Computed values

PBE+D3(BJ) predicts that Bi$_{2}$Sc$_{2}$Se$_{3}$Te$_{3}$ (Cm, monoclinic) (1.5 GPa) has a volume per atom of 26.8 A^3/atom.

DFT-PBEsol predicts that SnTi$_{3}$S$_{8}$ (P$\bar{4}$, tetragonal) (cell parameters taken from SnTi$_{3}$Se$_{8}$) (remark: doubtful) has a hole effective mass m$_{h}$* harmonically averaged over directions of 1.767 m_e.

DFT (LDA) predicts that WMo$_{2}$VS$_{8}$ (Pmm2, orthorhombic) ((001) plane strained biaxially by +4.5%) has an electronic DOS in a window of about ±0.4 eV centered on the Fermi energy of 0.251 states/eV per atom.

DFT-r2SCAN gives Ta$_{6}$CN$_{2}$ (C2/m, monoclinic) a volume per atom of 13.5 A^3/atom.

DFT-PBEsol gives YInAl$_{2}$O$_{6}$ (P$\bar{3}$m1, trigonal) (cell parameters taken from ScInAl$_{2}$O$_{6}$) a nearest-neighbor distance averaged over all atoms of 1.907 Å and an average Y-site bond length (6 nearest neighbors) of 2.179 Å.

DFT-PBEsol gives Si6C5Ge (Cm) (-3% biaxial strain in the (010) plane) a volume per atom of 11.3 A^3/atom.

DFT-PBE gives a 2D form of MoSnS$_{4}$ (cell parameters taken from ZrSnS$_{4}$) (remark: doubtful) an electronic DOS in a window of about ±0.2 eV centered on the Fermi energy of 0.409 states/eV per atom.

MACE-MPA-0 (machine-learned potential) predicts that PrMnCo (Ima2, orthorhombic) (remark: doubtful: it relaxed to a cell whose proportions differ from the given one's by over 8%) has an E$_{form}$ of 0.03 eV per atom.

DFT-PBEsol predicts that LiOsO$_{3}$ (lithium osmate) (R$\bar{3}$c, rhombohedral) has a volume per atom of 9.8 A^3/atom.

DFT-PBE predicts that ordered Ta$_{0.5}$Nb$_{0.5}$N (P$\bar{6}$m2, hexagonal) (under uniaxial strain of +4.5% in the [11$\bar{2}$0] direction) has an electronic DOS in a window of about ±0.2 eV centered on the Fermi energy of 0.072 states/eV per atom.

LDA+U gives ZnCl$_{2}$ (zinc(II) chloride) (R$\bar{3}$m, rhombohedral) a calculated smallest valence-to-conduction band gap at the same k-point of 3.961 eV.

GW (G0W0 from PBEsol) predicts that ordered In$_{0.5}$Al$_{0.5}$N (R3m, rhombohedral) has a calculated smallest valence-to-conduction band gap at the same k-point of 1.794 eV. As measured, In0.5Al0.5N (alloy, wurtzite, P63mc) has an optical gap of 2.56 eV (film, sputtered on sapphire, degenerate n-type 10^20-10^21 cm-3, Burstein-Moss shifted).